Simulation summary

formula, space group, case, theory, remark, result
Rb5Ca2As3, I4/mmm, -, PET-MAD-S 1.6+D3(BJ) (machine-learned potential), -, shear modulus (Hill average) 14.36 GPa; Young's modulus (Hill average) 35.46 GPa; elastic constant C11 43.91 GPa; elastic constant C12 14.70 GPa; elastic constant C13 10.66 GPa; elastic constant C33 41.37 GPa
face-centered cubic iridium, -, -, PBEsol, -, density of states within about 0.4 eV of the Fermi level 0.854 states/eV per atom
(1 1 0)-oriented AgAl3 surface, P2/c, t_film = 14.3 Å, PET-OMAD-S (machine-learned potential), -, surface energy 1.03 J/m²
Cd2Hg2ZnS5, Imm2, -, Stillinger-Weber (force field), -, lowest optical phonon at the zone centre (negative if imaginary) 44.24 cm⁻¹
Zn2Sn2As3P, C2, -, optB86b-vdW, doubtful: it includes the strain energy of another functional's geometry, energy of mixing from ZnSnAs2 and ZnSnP2 in the I-42d structure 2.395 meV/atom
(0 0 1)-oriented ThBiSe surface, P4/nmm, t_film = 8.7 Å, PBEsol, -, surface energy 0.71 J/m²
Al4As3P, P-43m, "neutral V_Al center, 32-atom simulation cell, with respect to the elemental phases", r2SCAN, -, formation energy 4.77 eV
(1 1 0)-oriented YScN2 surface, P4/mmm, t_film = 7.0 Å, PBEsol, -, surface energy 1.10 J/m²